DFT results

We ran r2SCAN+SOC on the Hf-Pt-Zn-Hg compound Hf2Pt2ZnHg (P-1, #2) (remark: doubtful: it includes the strain energy of another functional's geometry) and found that its energy relative to the composition-weighted average of HfPtZn and HfPtHg in their Cmcm forms is -19.01 meV atom⁻¹.